Simulation summary

- cubic ScCu6O8 [Fm-3m], neutral Cu monovacancy (V_Cu), supercell of 30 atoms: r²SCAN electronic density of states near the Fermi level (within about 0.4 eV) 0.410 states/eV per atom
- tetragonal Mn4Fe2PbSi [P-4m2]: r²SCAN electronic density of states near the Fermi level (within about 0.4 eV) 0.711 states/eV per atom, spin polarisation of the electronic states near the Fermi level -11.88 %, max. atomic spin moment m_s 3.217 Bohr magnetons
- Sr2NiCuSb2 [P-6m2], Al substituting for Ni, 1 in 4: vdW-DF2 (remark: doubtful) electronic density of states near the Fermi level (within about 0.4 eV) 0.350 states/eV per atom
- tetragonal AgAu2InSb2 [P-4m2], neutral Au monovacancy (V_Au), supercell of 24 atoms: PBEsol electronic density of states near the Fermi level (within about 0.4 eV) 0.393 states/eV per atom